* cubic InP (F-43m), Cd_In at the P core of the 30° Shockley partial dislocation, Burgers vector 1/6⟨112⟩, line along ⟨110⟩, glide plane (111), core structure: glide set, with its core atoms paired along the line, one defect per 16.7 Å of line: dielectric-dependent r²SCAN hybrid on r²SCAN geometries (remark: the same calculation in r2SCAN missed its lab check in Si; includes the potential of a charged line, which depends on the cell) Eb to the dislocation (q = -1, Eb > 0 attractive) 0.41 eV
* amorphous In-Ga-Zn-O (In:Ga:Zn = 1:1:4), H atom (neighbours Zn at 1.64 Å (which has 2 O), Zn at 1.71 Å (4 O); nearest O at 2.57 and 2.82 Å) at an O vacancy with one H 2.9 Å away (charge -1; as H on metal; the missing O was bonded to 4 Zn; the metals nearest to the vacant site are Zn at 1.1 Å, Zn at 1.6 Å, Zn at 2.2 Å, Zn at 3.2 Å and Zn at 3.3 Å): HSE06 on r²SCAN geometries (remark: such values missed their lab check, which had only other elements; a learned potential made the glass; metals trap two of the electrons, and in HSE06 such forms are almost never as stable as charge +1; includes a lasting rearrangement of the glass) ²H QCC (C_Q) 0.068 MHz, EFG asymmetry parameter η 0.40
* ferroelectric Pca21-phase ZrO2 with uncompensated V_O (3.12% of O sites), (001) film under +2% biaxial epitaxial strain, Zr32O62 cell: r²SCAN+rVV10 ⟨δ_polar⟩ of the anions from fluorite sites 0.288 Å
* hexagonal Ti3SiC2 (P63/mmc), Cr on the Si site (CrSi): optB86b-vdW on r²SCAN geometries (remark: not checked against measurements) defect formation energy of dissolved Cr, chemical potentials fixed by bulk Cr and bulk Si 2.22 eV